DFT results

formula & case & functional & remark & result \\
\hline
clean Si(001)-2×1, calculated in a cell of four dimers & neutral C atom on Si's site, 1.18 nm² cell & r2SCAN+rVV10 & - & change in the cell's outward dipole (with C in the sixth atomic layer, from the slab with C in the ninth atomic layer) 0.00 e Å \\
α-quartz silicon(IV) oxide & Ga substitutional on Si (Ga(Si)), charge +1, spin 1, about C1 symmetry, nucleus: O with 2 Si at 1.59 to 1.64 Å, 2.56 Å from the atom with the most spin & r2SCAN on HSE06 geometries & HSE06, which gave the structure, may spread the hole too far & ¹⁷O CQ -4.80 MHz; Voronoi spin population of the atom 0.055 electrons \\
wurtzite AlN with O on 6.25% of the anion sites and compensating vacancies on 2.08% of the cation sites & (0001) film at -2% biaxial strain, Al47N45O3 cell & r2SCAN+rVV10 & not checked against measurements & lattice constant a 3.042 Å; unit-cell parameter c 5.016 Å \\
unmodified HfO2(001) in the monoclinic phase & ordered monolayer of the carboxylic acid C9H18O2 (R-COOH → RCOO* + H*, R = octyl, H* on a surface anion) & rev-vdW-DF2 & not checked against measurements; a small difference, which magnifies errors; at one density or more, includes a rearrangement of the surface & reaction energy per additional molecule as coverage goes from 2.53 to 3.79 nm⁻² (negative if favourable) -2.5 eV \\